DFT results

Calculations on an atomically thin sheet of BiSbSe3 (in-plane strain: +1.5%, biaxial) with PBEsol yield an ionization energy of 5.8 eV.
With PBEsol, we obtain for an atomically thin sheet of B2NP (uniaxial Δa/a_0 = +0.8%, with a the shortest lattice vector) an ionization energy of 5.0 eV.
Calculations on an atomically thin sheet of MoSe2 (molybdenum diselenide) (uniaxially strained in-plane by +2.4%, normal to a shortest lattice vector) with HSE06@PBE yield an ionization energy of 5.4 eV.
With PBEsol, we obtain for an atomically thin sheet of MoSeTe (remark: doubtful) an ionization energy of 4.8 eV.
Calculations on an atomically thin sheet of Bi2MnS4 (in-plane strain: -1%, biaxial) with AM05 yield an ionization energy of 5.3 eV.
Calculations on an atomically thin sheet of SnSe2 (tin diselenide) (lattice fixed to that of SnS2) with HSE06 yield an ionization energy of 6.1 eV.
With TPSS, we obtain for an atomically thin sheet of GeO (germanium monoxide) an ionization energy of 5.7 eV.
With r2SCAN, we obtain for an atomically thin sheet of ordered SnSe0.5S1.5 (in-plane strain: +0.75%, biaxial) an ionization energy of 6.9 eV.
With PBE, we obtain for a sheet of PtSSe (remark: doubtful) an ionization energy of 6.3 eV.
Calculations on an atomically thin sheet of SeTeW (lattice fixed to that of ZrSeTe) with LDA (remark: doubtful) yield an ionization energy of 5.3 eV.
With PW91, we obtain for a sheet of Sb2STe2 (+2.4% biaxial strain in its plane) an ionization energy of 5.4 eV.
Calculations on an atomically thin sheet of ReS4V (in-plane strain: +2%, biaxial) with BLYP yield an ionization energy of 5.3 eV.
Calculations on a sheet of BiInSe3 (+1.6% biaxial strain in its plane) with PBE+SOC (remark: doubtful) yield an ionization energy of 6.1 eV.
With PBEsol, we obtain for an atomically thin sheet of ordered InCl0.5Br0.5 (in-plane strain: +2%, biaxial) (remark: doubtful) an ionization energy of 4.9 eV.
Calculations on a sheet of In2SeS (+4.8% uniaxial strain along a shortest lattice vector) with PBE+D3 (remark: doubtful) yield an ionization energy of 6.0 eV.
Calculations on an atomically thin sheet of CuBr (copper(I) bromide) with PBEsol+D3 yield an ionization energy of 5.1 eV.
Calculations on an atomically thin sheet of InSbSeTe2 with optB88-vdW (remark: doubtful) yield an ionization energy of 5.6 eV.
With PBEsol+D3(BJ), we obtain for an atomically thin sheet of Al2GaIn3Se6 (in-plane strain: +2.25%, biaxial) (remark: doubtful) an ionization energy of 5.9 eV.
With HSE06, we obtain for an atomically thin sheet of GeSe (germanium selenide) (in-plane strain: +3%, biaxial) an ionization energy of 5.2 eV.
With PBEsol, we obtain for an atomically thin sheet of CuInP2Se6 (CIPSe) (uniaxial Δa/a_0 = +2%, with a the shortest lattice vector) an ionization energy of 5.0 eV.
Calculations on an atomically thin sheet of MoTe2 (molybdenum ditelluride) (in-plane strain: +3%, biaxial) with HSE06 yield an ionization energy of 5.4 eV.
Calculations on an atomically thin sheet of SSeSn with r2SCAN yield an ionization energy of 6.0 eV.
Calculations on a sheet of SnO2 with HSE06 yield an ionization energy of 9.6 eV.
With PBE, we obtain for an atomically thin sheet of Bi2GeS2Te2 (uniaxially strained in-plane by +3.2%, normal to a shortest lattice vector) (remark: doubtful) an ionization energy of 5.6 eV.